Formula; System; Theory; Remark; Ga 2p3/2 core-level shift with respect to the substrate line [eV]
bare β-Ga₂O₃ (010) surface; "surface Ga atom (bonded to 3 O, and to O of the adsorbate; 0.1 Å below the adsorbate-free surface's top heavy atom) beside intact adsorbed iPrOH, adsorbate coverage of 0.73 per nm²"; HSE06 ΔSCF on r2SCAN+rVV10 geometries; "its lab check passed, but had no case like this; the surface is metastable, as it has a lower form"; -0.19